First-principles data

We ran DFT (PBE) on orthorhombic B$_2$CoNi(010) surface (Pmc2$_1$, no. 26) (3.9-Å-thick slab) and found that its vacuum work function is 5.20 eV. When the (100) surface of FeB-type TiSi (Pnma) (6.5 Å film) is calculated with DFT (PBEsol) (remark: doubtful), the vacuum work function is 3.03 eV. When tetragonal HfN$_2$Zr(001) surface (I4$_1$/amd, no. 141) (4.6-Å-thick slab) is calculated with DFT (PBE), the vacuum work function is 2.76 eV. We ran revPBE on orthorhombic AsNb$_2$P(100) surface (Imm2, no. 44) (6.8-Å-thick slab) and found that its vacuum work function is 4.46 eV. We ran DFT (PBEsol) on monoclinic InSn$_2$(100) surface (P2$_1$, no. 4) (8.9-Å-thick slab) and found that its vacuum work function is 3.93 eV. We ran DFT (PBEsol) on monoclinic HfSi$_2$Zr(100) surface (P2$_1$/c, no. 14) (12.2-Å-thick slab) and found that its vacuum work function is 4.37 eV. When the (11-20) surface of hcp Rh (P63/mmc) (6.8 Å film) is calculated with DFT (PBE), the vacuum work function is 4.57 eV. As measured, Rh (Fm-3m) has a work function of 4.98 eV (thermionic). When a (11-20) film of LuLa (about 11 Å thick, with Sc for the outermost La) is calculated with optB88-vdW, the vacuum work function is 2.59 eV.